Simulation summary

Within r2SCAN on r2SCAN+rVV10 geometries, a surface Hf atom (bonded to 6 O, and to N of the adsorbate; 1.3 Å below the adsorbate-free surface's top heavy atom) beside reacted trisilylamine (split into SiH3 (on O) and H6NSi2 (on Hf)) on clean m-HfO₂(1̄11) (θ = 0.76 nm⁻²) (remark: other products may be lower) is found to have an atoms-in-molecules (AIM) charge on Hf in the ground state of 2.62 e and a QTAIM charge of Hf in the presence of the core hole, including the hole's charge of 2.75 e.